Computed values

Ba2O(SO4) (space group C2/m) / diffusion Monte Carlo on cohesion (with LDA's fixed nodes, against r2SCAN) / diffusion Monte Carlo correction to the cohesive energy: -0.13 eV atom⁻¹
half-Heusler LiZnSb / HSE06 / computed lowest direct bandgap: 1.57 eV
Ba8Mn8O23 (space group Cm) / r2SCAN+U / density: 5.96 g cm⁻³ / E_compound − E_competing phases: 14 meV/atom
Zn2SiTe4 (space group I-4) / r2SCAN+rVV10 / modulus of rigidity (G): 24 GPa / Young modulus: 60 GPa